We ran DFT-r2SCAN on YAuO2 [P63/mmc] and found that its G-modulus is 28 GPa and its Young's modulus of elasticity is 78 GPa.
We ran r2SCAN+U on SrRuO$_5$ [P-1, no. 2] and found that its cell volume per atom is 14.6 Å3/atom.